At the DFT-r2SCAN level, CuCd2O3 in No. 71 shows a formation energy of -1.00 eV/atom.
According to r²SCAN+rVV10, Sr2Ni5O12 in No. 2 (without spin polarization) has a calculated least direct gap of 0.94 eV.
At the HSEsol level, TlBaPO4 in No. 164 shows a calculated band gap of 4.96 eV.
According to r²SCAN+U, Cr2Si4O11 in No. 146 has a volume of 12.9 Å³/atom.
According to r²SCAN+rVV10, LiAl(OH)4 in Pm has a net magnetic moment of 0.00 μB/atom.
According to r²SCAN+rVV10, Pb9C36ClF17 in No. 1 has a density of 5.33 g/cm³, an energy above competing phases of 38 meV/atom, a cohesive energy of 6.16 eV/atom and a states at Fermi level of 0.00 per eV per atom.
At the DFT-r2SCAN level, SrCaCoN2 in No. 12 shows a net magnetic moment of 0.00 μB/atom.
At the DFT-HSE06 level, BaV3S6I2 in No. 150 shows a calculated band gap of 0.92 eV.
According to r²SCAN+U, with Ce³⁺ and U = 5 eV, Ce2AlB9 in Cmmm (U: 5, valence: 3) has a position of the highest filled 4f level by r2SCAN+U of -3.7 eV and a position of the lowest empty 4f level by r2SCAN+U of 1.9 eV.
At the DFT-r2SCAN level, Lu2Y2AgAu3 in No. 119 shows a density of 11.35 g/cm³, an energy above competing phases of 17 meV/atom, a cohesive energy of 4.53 eV/atom and a states at Fermi level of 0.50 per eV per atom.
According to DFT-r2SCAN, V4GaC3 in No. 194 has a density of 6.22 g/cm³, an energy above competing phases of -3 meV/atom, a cohesive energy of 6.15 eV/atom and a states at Fermi level of 0.36 per eV per atom.
At the DFT-r2SCAN level, TiAgZn in P63/mmc shows a calculated band gap of 0.00 eV.